Calculated properties

Formula	Case	Theory	Remark	Electric quadrupole coupling constant C_Q of the O-17 nucleus [MHz]	η (EFG)
a-In–Ga–Zn–O with cation ratio In:Ga:Zn = 2:3:1	O atom (bonded to 3 In; 2.57 Å from the defect) at an O vacancy (charge +2; the missing O was bonded to 1 In and 2 Ga; nearest metals Ga at 1.9 Å, In at 2.0 Å, Ga at 2.2 Å, In at 2.9 Å and Ga at 3.6 Å)	r2SCAN	such values missed their lab check; a learned potential made the glass; includes a lasting rearrangement of the glass	6.64	0.59